Relaxed structures from a DFT study of interstitial O near the interface of Al2O3 on Ga-terminated GaAs(001)

They can include metastable forms and reference structures, such as a clean host or a free molecule. Learned potentials proposed many of the starting structures, and made any amorphous part.

A periodic cell (Al112As96Ga112H4O191), relaxed in HSE06:
515
Lattice="11.3358 11.3358 0 -11.3358 11.3358 0 -0.0466 0.1965 31.2178" pbc="T T T"
O 1.926 4.398 0.037
O -2.086 14.895 0.139
Ga -2.62 8.586 0.167
Ga 8.564 8.64 0.173
Ga 2.584 8.829 0.217
Ga 8.174 14.061 0.247
O 1.873 15.515 0.161
Ga -8.793 8.915 0.299
Ga 0.134 11.261 0.274
Ga 0.06 22.592 0.278
Ga 5.81 16.784 0.35
Ga 5.259 11.805 0.467
Ga -6.115 11.87 0.573
Ga 2.885 14.262 0.926
Ga 2.589 3.095 1.05
As 6.864 7.173 1.234
As -1.517 4.291 1.374
As 1.319 18.509 1.438
As -4.268 7.241 1.489
As 1.236 7.18 1.451
As -1.421 15.866 1.455
As -1.435 10.044 1.698
As 9.87 10.04 1.701
As 4.1 10.067 1.692
As -7.263 10.114 1.759
As 1.24 1.369 1.882
As 1.337 12.708 1.864
As -4.368 12.846 1.857
As 6.965 12.79 1.865
As 4.385 4.429 1.966
As 4.386 15.753 1.988
Ga -3.038 17.245 2.808
Ga -2.861 5.732 2.925
Ga 5.7 8.581 2.876
Ga -0.181 2.996 3.043
Ga 2.674 5.953 3.011
Ga -5.695 8.614 3.006
Ga -0.091 14.335 2.983
Ga 2.736 17.2 3.033
Ga -0.035 19.898 3.021
Ga -0.036 8.553 3.051
Ga -2.848 11.383 3.153
Ga 8.459 11.374 3.181
Ga -8.6 11.446 3.309
Ga 2.781 11.377 3.26
Ga 5.723 14.278 3.348
Ga -5.654 14.296 3.353
As 1.353 4.377 4.423
As -1.48 7.136 4.439
As 4.207 7.265 4.415
As 1.344 15.721 4.443
As -1.503 18.474 4.387
As -1.514 1.563 4.529
As -7.157 7.257 4.462
As -4.319 9.994 4.51
As 6.994 9.957 4.5
As -1.485 12.923 4.477
As -4.204 15.808 4.52
As -4.19 4.433 4.574
As 1.331 9.948 4.565
As 4.202 12.845 4.613
As -7.132 12.857 4.643
As 1.313 21.294 4.566
Ga -0.084 0.113 5.927
Ga -5.731 5.815 5.895
Ga -0.052 5.767 5.902
Ga 5.587 5.813 5.874
Ga -2.882 8.551 5.903
Ga 2.804 8.586 5.947
Ga 8.453 8.556 5.881
Ga -0.073 11.453 5.896
Ga -2.869 14.321 5.939
Ga 2.748 14.303 5.932
Ga -0.085 17.115 5.876
Ga -2.866 2.962 6.002
Ga 2.735 2.982 5.951
Ga -8.551 8.611 5.966
Ga -5.703 11.414 5.995
Ga 5.636 11.406 5.97
As 4.195 4.391 7.324
As 1.364 7.176 7.342
As 7.016 7.182 7.335
As -1.479 10.016 7.308
As 9.847 10.005 7.319
As -4.287 12.884 7.348
As 1.341 12.854 7.341
As 4.197 15.72 7.319
As 1.344 18.514 7.332
As 1.343 1.517 7.353
As -1.437 4.365 7.379
As -4.32 7.189 7.356
As -7.14 10.014 7.388
As 4.197 10.009 7.374
As 7.034 12.862 7.37
As -1.453 15.703 7.357
Ga -2.872 11.437 8.746
Ga -0.062 2.923 8.795
Ga -2.896 5.761 8.777
Ga 2.787 5.783 8.769
Ga -5.72 8.604 8.801
Ga -0.053 8.617 8.758
Ga 5.621 8.6 8.784
Ga -8.565 11.44 8.789
Ga 2.769 11.433 8.774
Ga 8.462 11.428 8.759
Ga -5.738 14.29 8.759
Ga -0.07 14.264 8.774
Ga 5.597 14.288 8.766
Ga -2.907 17.096 8.764
Ga 2.782 17.12 8.753
Ga -0.057 19.953 8.764
As 1.369 15.686 10.143
As 1.376 4.347 10.157
As -1.487 7.202 10.172
As 4.187 7.202 10.204
As -4.284 10.038 10.171
As 1.362 10.016 10.216
As 7.05 10.027 10.174
As -1.477 12.831 10.2
As 9.861 12.825 10.209
As -7.134 12.857 10.182
As 4.194 12.853 10.178
As -4.316 15.682 10.205
As 7.023 15.682 10.209
As -1.492 18.531 10.166
As 4.176 18.538 10.205
As 1.363 21.351 10.22
Ga -0.038 5.777 11.548
Ga -0.039 17.115 11.543
Ga 2.757 2.926 11.582
Ga -5.725 5.8 11.617
Ga 5.613 5.796 11.619
Ga -2.896 8.618 11.611
Ga 8.442 8.611 11.611
Ga -5.695 11.439 11.596
Ga -0.049 11.44 11.649
Ga 5.641 11.437 11.59
Ga -2.929 14.212 11.626
Ga 8.411 14.211 11.631
Ga 2.748 14.263 11.571
Ga -0.042 0.104 11.657
Ga 2.779 8.6 11.674
Ga 2.776 19.94 11.682
As -1.432 4.321 12.928
As -1.435 15.659 12.92
As 4.155 4.355 12.962
As 1.334 7.133 13.047
As -4.35 7.266 13.046
As 6.993 7.258 13.045
As -7.079 10.05 13.042
As 4.259 10.044 13.032
As 4.148 15.694 12.952
As 1.384 1.539 13.062
As -1.458 9.986 13.054
As -4.341 12.809 13.106
As 6.998 12.805 13.103
As 1.377 12.876 13.052
As 1.33 18.472 13.05
As -1.451 21.317 13.053
Ga -2.848 5.766 14.248
Ga -2.842 17.099 14.254
Ga 2.882 11.493 14.438
Ga -5.847 14.291 14.423
Ga -0.06 14.327 14.443
Ga 5.485 14.292 14.405
Ga -0.051 2.99 14.454
Ga 2.785 5.714 14.458
Ga -0.026 8.589 14.497
Ga -2.902 11.326 14.503
Ga 8.444 11.321 14.498
Ga -8.446 11.504 14.459
Ga 2.784 17.052 14.457
Ga -0.024 19.93 14.509
Ga -5.787 8.628 14.599
Ga 5.555 8.624 14.586
As -4.353 4.454 15.586
As -4.341 15.784 15.594
As -1.492 7.046 15.829
As 1.589 9.949 15.783
As -9.749 9.964 15.799
As -1.463 12.834 15.807
As 9.876 12.833 15.811
As -1.494 18.387 15.838
As 4.014 7.219 15.889
As 3.999 18.562 15.901
As 1.378 4.313 15.975
As -7.22 12.993 16.021
As 4.115 12.981 15.988
As 1.365 15.654 15.959
As -4.254 9.969 16.096
As 7.096 9.951 16.082
Ga -3.119 14.226 16.916
Ga 8.208 14.226 16.899
Ga -5.721 5.847 17.049
Ga -11.104 11.534 16.998
Ga 0.229 11.52 16.97
Ga 5.617 5.833 17.053
Ga 5.814 11.724 17.224
Ga 0.163 5.964 17.337
Ga -3.131 8.032 17.342
Ga -5.528 11.742 17.273
Ga 0.169 17.317 17.339
Ga -3.137 19.352 17.364
Ga 2.381 14.045 17.603
Ga 2.384 2.73 17.661
Ga 2.649 8.567 17.709
Ga 2.637 19.94 17.733
O 0.909 7.663 17.914
O -4.335 13.112 17.917
O 6.986 13.107 17.892
O 0.899 19.024 17.923
O -4.677 7.185 17.957
O 6.664 7.156 17.979
H -6.333 16.111 18.039
H 5.017 16.123 18.051
O -10.041 12.573 18.216
O 1.299 12.555 18.182
O -0.156 10.395 18.424
O -0.161 21.745 18.445
O -2.643 3.678 18.469
O -2.628 15.019 18.478
O -7.03 8.399 18.68
O 4.309 8.353 18.664
O -6.546 11.248 18.746
O 4.801 11.194 18.682
Al -0.228 8.691 18.807
Al -0.242 20.041 18.829
O -0.085 5.052 18.925
O -1.908 8.008 18.852
O -0.073 16.404 18.926
O -1.917 19.342 18.877
O 2.833 15.199 18.999
O 2.825 3.875 19.078
O -9.008 9.987 19.24
O 2.329 9.956 19.219
Al 1.125 11.27 19.547
Al -3.793 13.768 19.532
Al 7.538 13.759 19.506
Al -5.517 7.63 19.556
Al 5.804 7.579 19.576
Al -10.213 11.29 19.587
Al -1.319 3.861 19.693
Al -1.306 15.203 19.695
Al 4.029 9.706 19.809
Al -7.307 9.757 19.833
Al 5.21 12.085 20.101
O -4.948 15.101 20.125
O 6.363 15.103 20.082
Al 4.378 15.337 20.085
Al 1.387 16.08 20.13
Al 1.365 4.739 20.159
Al -6.137 12.13 20.179
Al -6.959 15.377 20.178
O 4.917 6.013 20.266
O 1.895 6.566 20.316
O 6.918 12.066 20.319
O -2.201 13.634 20.332
O 9.129 13.62 20.311
O 4.945 17.409 20.25
O 1.9 17.928 20.286
O 0.332 3.155 20.378
O -3.993 6.915 20.398
O -4.422 12.091 20.357
O 0.341 14.497 20.359
O -4.002 18.218 20.433
O -5.28 9.312 20.466
O 6.069 9.277 20.453
Al -2.459 7.694 20.57
O -0.013 8.581 20.579
Al -2.465 19.004 20.595
O -0.011 19.927 20.6
O 4.349 13.529 20.68
Al -4.141 5.204 20.801
O -0.442 11.269 20.77
O 10.901 11.252 20.792
O -6.986 13.567 20.772
O -2.328 4.896 20.853
O -2.283 16.247 20.871
Al -4.104 16.511 20.869
O -9.478 12.218 21.034
O 1.853 12.199 20.991
Al 3.48 18.035 21.046
Al 3.468 6.64 21.112
O 8.734 9.348 21.126
O -2.604 9.377 21.083
O 3.852 8.394 21.181
O -7.516 8.453 21.203
Al -4.009 10.499 21.229
Al 7.325 10.478 21.211
O -7.062 11.017 21.245
O 4.272 10.987 21.172
O 3.09 15.971 21.264
O 3.093 4.656 21.381
Al 0.572 7.059 21.413
Al -1.6 12.443 21.368
Al 9.74 12.438 21.351
Al 0.593 18.407 21.413
O 0.261 5.291 21.629
Al -0.935 9.782 21.569
O 0.325 16.63 21.639
Al -0.936 21.113 21.61
Al 0.904 2.208 21.703
Al 0.896 13.518 21.664
Al 3.386 12.483 21.806
Al -7.967 12.536 21.906
O -1.464 7.142 22.029
O -1.436 18.468 22.049
O 8.563 11.562 22.229
Al 5.031 9.22 22.269
Al -6.327 9.283 22.288
O -2.765 11.565 22.254
Al -1.384 5.26 22.369
Al -1.321 16.587 22.39
O -4.578 5.203 22.529
O -0.572 1.812 22.623
O -0.557 13.146 22.631
O -4.546 16.522 22.596
O 6.463 10.307 22.842
O 2.163 14.055 22.808
O 2.186 2.714 22.856
O -4.855 10.321 22.874
O 3.547 17.872 22.914
O 3.565 6.538 22.997
O 1.052 7.644 23.024
Al 2.984 15.796 23.017
O 1.064 19.026 23.023
O 6.048 7.844 23.07
O -5.311 7.879 23.071
Al 3.009 4.513 23.166
O -2.331 3.819 23.307
Al -5.944 6.181 23.32
O -0.589 9.644 23.294
O -4.633 13.447 23.314
O 6.663 13.424 23.251
O -2.267 15.179 23.305
Al 5.414 6.16 23.416
O 3.981 12.154 23.442
O -0.591 21.004 23.354
O -7.331 12.173 23.531
Al 7.216 15.113 23.504
O 3.738 9.367 23.611
Al -4.04 15.13 23.604
O 4.633 15.684 23.592
O -7.625 9.402 23.652
Al 7.634 11.668 23.747
O -6.655 15.714 23.723
Al -0.694 7.603 23.808
Al -3.672 11.687 23.782
Al -0.691 18.945 23.814
Al 2.661 19.238 23.796
Al 2.627 7.896 23.856
Al -1.524 2.409 23.988
O -0.768 5.813 23.992
Al -1.478 13.78 24.009
O -0.656 17.156 23.997
Al 7.139 8.835 24.113
Al -4.214 8.881 24.133
O -9.826 12.005 24.291
O 1.5 11.973 24.25
Al -5.959 12.926 24.314
Al 5.325 12.928 24.253
Al 0.396 10.609 24.422
Al 3.08 10.855 24.434
Al -8.251 10.892 24.53
O 2.046 15.763 24.542
Al 0.397 22.001 24.478
Al 1.525 2.598 24.64
O 1.942 4.446 24.608
O -3.08 10.204 24.617
O 8.217 10.191 24.574
Al 1.545 13.879 24.589
O -2.606 7.806 24.685
O -2.546 19.166 24.66
O 8.723 12.709 24.84
O -2.604 12.777 24.865
O -0.156 14.416 24.945
O -0.22 3.023 24.956
O 1.768 9.619 24.969
O -6.062 6.25 25.072
O 1.747 21.019 25.082
O 5.417 6.269 25.173
O 6.39 11.811 25.207
O 6.787 15.513 25.153
Al -0.564 4.747 25.329
O -4.929 11.778 25.254
O -4.334 15.537 25.282
Al 4.988 15.753 25.376
Al -0.419 16.147 25.378
O 2.295 7.155 25.524
Al -1.85 9.342 25.517
O 4.658 13.95 25.487
Al -6.177 15.769 25.512
O 2.339 18.508 25.483
Al -1.853 20.739 25.46
O -0.333 8.13 25.553
O -6.535 13.947 25.578
O -0.341 19.448 25.589
O -5.258 8.944 25.659
O 6.121 8.936 25.652
O -0.669 10.7 25.79
O -0.729 22.114 25.807
O 3.968 11.349 25.923
O -7.361 11.384 26.041
Al 2.259 16.772 26.007
Al 1.305 8.441 26.236
Al 1.299 19.753 26.232
O -2.039 5.097 26.27
Al 2.126 5.475 26.257
Al -5.482 7.305 26.314
O 2.04 13.604 26.334
O -1.883 16.571 26.267
O 2.043 2.264 26.386
Al 5.926 7.337 26.434
Al 5.61 10.491 26.366
Al -3.531 12.314 26.426
Al 7.744 12.455 26.409
O 3.697 4.73 26.472
Al -2.406 7.048 26.49
Al -5.711 10.491 26.506
Al -2.239 18.479 26.492
Al 3.7 13.019 26.572
Al -7.603 13.076 26.612
O 3.752 16.138 26.642
Al -3.763 4.533 26.712
O 0.434 5.125 26.698
O 0.664 16.548 26.723
O -4.032 6.474 26.841
Al -3.663 16.152 26.894
O -3.888 17.962 26.899
O 7.866 14.076 27.044
O -2.457 8.854 27.095
O -2.382 20.293 27.087
O -3.951 13.795 27.359
Al -0.713 11.117 27.488
Al 10.479 11.065 27.533
O -2.041 12.21 27.493
O -6.716 7.163 27.559
O -4.419 11.175 27.583
O 6.627 11.45 27.612
O -5.453 15.95 27.55
O 4.715 7.172 27.719
O 2.064 9.039 27.74
Al 0.907 13.632 27.746
Al 0.85 2.306 27.774
O 4.783 9.784 27.843
O 9.013 11.98 27.794
O 6.015 15.825 27.812
O 2.022 20.282 27.803
O -6.58 9.734 27.907
O -0.613 14.452 27.949
O -0.703 3.102 27.999
Al 4.186 5.474 28.002
O -1.41 6.864 27.974
O -10.693 11.897 28.001
O 0.788 11.88 28.014
O -1.36 18.252 28.039
Al -0.921 5.128 28.052
Al -0.995 16.447 28.094
O 2.396 5.867 28.152
O 4.345 12.967 28.184
O -6.817 13.406 28.19
Al 4.483 16.821 28.23
Al -7.689 8.37 28.3
Al -2.308 13.856 28.315
Al -5.308 14.392 28.335
Al -2.362 2.633 28.417
Al 3.69 8.471 28.378
O -2.685 15.654 28.411
O -0.362 9.732 28.506
O -0.344 21.064 28.544
O -2.748 4.486 28.714
Al -1.665 8.5 28.734
Al 4.834 11.271 28.754
Al -1.685 19.886 28.785
Al -9.99 10.418 28.885
Al 1.433 10.35 28.914
O 1.919 2.926 29.032
O 2.93 16.969 28.999
O 1.944 14.23 29.056
Al 7.677 11.42 29.202
O -8.354 11.492 29.221
Al -4.407 4.848 29.278
Al -3.841 11.184 29.269
O 3.048 11.27 29.333
Al -6.907 10.479 29.436
O 3.968 4.606 29.537
Al 1.92 4.781 29.517
O 0.119 5.29 29.532
Al 3.154 13.04 29.508
Al -8.058 13.234 29.463
O 0.071 16.662 29.573
O -2.985 9.675 29.727
O 8.398 9.816 29.709
O -3.064 12.801 29.723
Al 1.722 15.978 29.706
O -5.728 5.969 29.754
O 8.279 13.161 29.879
O -7.677 8.94 30.006
O 3.449 8.369 30.053
O 6.002 11.428 30.076
O -4.974 14.68 30.084
O -5.493 11.245 30.158
H -0.569 0.975 30.343
H -0.54 12.304 30.352
O -1.487 7.672 30.455
O -1.51 19.123 30.492
O 1.174 10.134 30.692
O 1.221 21.547 30.678
O 6.936 15.57 30.923
O 3.964 13.333 31.022
Ga -6.4 15.458 30.961
Ga -0.398 6.18 31.075
O -7.335 13.48 31.057
Ga -3.514 13.987 31.085
Ga -0.44 17.676 31.074
